Computed values

crystal  symmetry  case  theory  remark  result
SiHCl3 adsorbed on Si-terminated tetragonal MoSi2(112) precovered with 1.8 C6H6 per nm²  -  1.65 nm² cell  optB88-vdW//rev-vdW-DF2  the same calculation in rev-vdW-DF2 missed its lab check on clean surfaces  adsorption energy (negative if bound) -0.75 eV
rutile germanium oxide  No. 136  Mo at the Ge position (Mo_{Ge}), charge 0, spin 1, about D2h symmetry, nucleus: O with 3 Ge at 1.88 to 1.91 Å, 3.93 Å from the atom with the most spin, mean of 8 alike  r2SCAN on HSE06 geometries  in a test radical the isotropic part was over 25% off the all-electron value  isotropic ¹⁷O hyperfine coupling a -1.18 MHz; axial ¹⁷O hyperfine coupling b (A∥ = a + 2b) -0.22 MHz
the reaction Ti(N(CH3)2)Cl2* → Ti(N(CH3)2)Cl* + Cl* on Si/Ti-terminated C54-TiSi2(131) (axes a < b < c)  -  -  r2SCAN+rVV10//rev-vdW-DF2  this method puts whole depositions too far uphill  reaction energy (each species adsorbed separately) 0.06 eV
Zr adatom at a close-packed V(110) step  -  -  r2SCAN+rVV10  this method missed its lab check on barriers; the search for paths was incomplete  barrier for descending the step by exchange, from its upper edge 0.784 eV
W atom dissolved interstitially in amorphous Ga₂O₃  -  charge state +5, averaged over the lowest-energy site in each cell  DFT-r2SCAN  a learned potential made the glass; charge or spin leaves the guest in some cells  Bader charge of W 2.98 e; net spin moment 1 μB
reaction AlH(CH3)2* → Al(CH3)2* + H* on Al-terminated γ-TiAl(110) precovered with 17.5 Al per nm²  -  periodic surface cell of 1.37 square nanometres  RPBE//rev-vdW-DF2  this method puts whole depositions too far uphill; an adsorbed state may be short-lived  reaction energy (each species adsorbed separately) 0.31 eV
Br-substituted In₂O₃ (Ia-3, 2.08% of O atoms replaced, dopant density 9.5×10²⁰ cm⁻³)  -  non-SOC calculation, ordered array of neutral impurities, host at its undoped r2SCAN lattice constants  HSE06 on r2SCAN geometries  this method missed its lab check  computed change in the band gap on doping (between the host-like band edges) -0.076 eV
amorphous In-Zn-O with In:Zn = 1:1  -  O atom (bonded to 1 In and 3 Zn; 2.70 Å from the defect) at an O vacancy holding one H (charge +1; as H on metal; the missing O was bonded to 1 In and 3 Zn; nearest metals Zn at 2.0 Å, In at 2.2 Å, Zn at 2.3 Å, In at 3.0 Å and Zn at 3.1 Å)  DFT-r2SCAN  not checked against measurements; a learned potential made the glass; includes a lasting rearrangement of the glass; without the cell's charged background, about 0.2 eV higher per unit of positive charge; with the core hole its sign may differ  initial-state O 1s binding-energy shift (relative to its element's mean in the defect-free film) -0.08 eV; initial-state O 1s binding-energy shift (relative to the same atom without the defect) 0.25 eV